First-principles data

crystal; space group; system; functional; remark; result
Hf₂TiGeO₈; Cm; +1% (001) biaxial strain, out-of-plane dimension fixed; r²SCAN; doubtful; ΔE vs. the undeformed cell 2.985 meV/atom
tetragonal ZrO₂; -; under biaxial strain of +1.5% in the (001) plane; GGA-PBE; -; "ΔE vs. the undeformed cell 7.949 meV/atom; mean biaxial stress (tension positive) 7.519 GPa"
Si₇C₃Ge₄; R3m; under biaxial strain of -1% in the (0001) plane; PET-OMat-S (machine-learned potential); -; "ΔE vs. the undeformed cell 1.387 meV/atom; mean biaxial stress (tension positive) -1.399 GPa"
GaAlAsSb; P3m1; +0.8% biaxial strain in the (0001) plane; PET-OMat-S (machine-learned potential); -; "ΔE vs. the undeformed cell 1.304 meV/atom; mean biaxial stress (tension positive) 0.971 GPa"
Hf₂TiSnS₈; -; two-dimensional (2D) nanosheet, in-plane uniaxial ε = +1.5%, ⊥ shortest lattice translation, other dimensions kept constant; GGA-PBEsol; -; "ΔE vs. the undeformed cell 1.671 meV/atom; uniaxial stress as force per unit width (positive for tension) 1.053 N/m"
Fe5Ni; C2/m; +1.2% uniaxial strain along [010]; PET-OMat-S (machine-learned potential); -; "ΔE vs. the undeformed cell 0.404 meV/atom; uniaxial stress (tension positive) 0.915 GPa"
t-Te; -; under biaxial strain of -0.75% in the (101̄0) plane; GGA-PBE; -; "ΔE vs. the undeformed cell 0.565 meV/atom; mean biaxial stress (tension positive) -0.338 GPa"
MgSiO₃; Cm; under biaxial strain of -0.75% in the (100) plane; rigid-ion Morse (force field); -; "ΔE vs. the undeformed cell 0.623 meV/atom; mean biaxial stress (tension positive) -1.321 GPa"
CuAu-type In₀.₅Ga₀.₅As; -; under biaxial strain of +0.75% in the (001) plane; PBE+D3(BJ); -; "ΔE vs. the undeformed cell 0.776 meV/atom; mean biaxial stress (tension positive) 0.630 GPa"
BaPbSn₂O₆; Amm2; under biaxial strain of +1% in the (001) plane; SevenNet-l3i5 (machine-learned potential); -; "ΔE vs. the undeformed cell 2.407 meV/atom; mean biaxial stress (tension positive) 2.617 GPa"
CuNi₂O₄; Fd3̄m; under biaxial strain of +0.8% in the (001) plane; MACE-MPA-0 (machine-learned potential); -; "ΔE vs. the undeformed cell 0.424 meV/atom; mean biaxial stress (tension positive) 0.812 GPa"
In2Ga2SSe3; P3m1; +2.4% biaxial strain in the (0001) plane; PBE+D3(BJ); -; "ΔE vs. the undeformed cell 7.741 meV/atom; mean biaxial stress (tension positive) 1.965 GPa"
kesterite Cu₂ZnGeSe₄; -; under biaxial strain of -1.5% in the (100) plane; LDA; -; "ΔE vs. the undeformed cell 2.665 meV/atom; mean biaxial stress (tension positive) -1.385 GPa"
HfZrO4; P-4m2; -0.8% uniaxial strain along [001]; GGA-PBE; -; "ΔE vs. the undeformed cell 0.706 meV/atom; uniaxial stress (tension positive) -2.130 GPa"
ordered Ge₀.₂₅Si₀.₇₅; Fmm2; under biaxial strain of +2% in the (100) plane; Tersoff (force field); -; "ΔE vs. the undeformed cell 8.723 meV/atom; mean biaxial stress (tension positive) 3.084 GPa"
Ga₂AlN₃; P3m1; under biaxial strain of -0.8% in the (101̄0) plane; PET-MAD-S 1.6 (machine-learned potential); -; "ΔE vs. the undeformed cell 1.717 meV/atom; mean biaxial stress (tension positive) -3.182 GPa"
Ga₂Al₂N₂AsP; P2; under biaxial strain of +1% in the (001) plane; GGA-PBE; -; "ΔE vs. the undeformed cell 1.650 meV/atom; mean biaxial stress (tension positive) 1.602 GPa"
ordered SnSe₁.₂₅S₀.₇₅; Cm; -0.5% uniaxial strain parallel to [100]; GGA-PBE; -; "ΔE vs. the undeformed cell 0.120 meV/atom; uniaxial stress (tension positive) -0.285 GPa"
MgPb₃O₄; I4mm; under biaxial strain of +1.5% in the (001) plane; rev-vdW-DF2; -; "ΔE vs. the undeformed cell 3.104 meV/atom; mean biaxial stress (tension positive) 1.704 GPa"
GaB₅N₆; P6̄2m; under biaxial strain of -2.4% in the (112̄0) plane; SevenNet-0+D3(BJ) (machine-learned potential); -; "ΔE vs. the undeformed cell 9.617 meV/atom; mean biaxial stress (tension positive) -6.386 GPa"
ordered In₀.₈Ga₀.₂P₀.₄As₀.₆; Imm2; under biaxial strain of +1% in the (100) plane; GGA-PBEsol; -; "ΔE vs. the undeformed cell 1.938 meV/atom; mean biaxial stress (tension positive) 1.173 GPa"
SnCd2Se3; I4/mmm; +2.4% biaxial strain in the (100) plane, other dimensions held; PET-OMAD-S (machine-learned potential); -; "ΔE vs. the undeformed cell 11.39 meV/atom; mean biaxial stress (tension positive) 2.998 GPa"
alpha-quartz GeO₂; -; under biaxial strain of -0.75% in the (112̄0) plane; GGA-PBE; -; "ΔE vs. the undeformed cell 0.606 meV/atom; mean biaxial stress (tension positive) -0.649 GPa"
ordered LiTa₀.₅Nb₀.₅O₃; C2; +0.5% uniaxial strain parallel to [001]; SevenNet-l3i5 (machine-learned potential); -; "ΔE vs. the undeformed cell 0.079 meV/atom; uniaxial stress (tension positive) 0.416 GPa"